Computed values

Hf2CAs in P63/mmc by r²SCAN → room-temperature resistivity 34 μΩ cm